First-principles data

Compound & Symmetry & Method & Result \\
\hline
Sc4FeAl3 & Im-3m & r2SCAN, with independent particles & extinction coefficient κ of the film at a wavelength of 193 nm 1.99; film refractive index at 193 nm 1.71 \\
HfLaO$_6$Sb & P312 & r2SCAN meta-GGA & volumetric mass density 6.84 g/cc; formation energy with respect to competing phases 37 meV atom⁻¹; cohesive energy per atom 6.27 eV per atom \\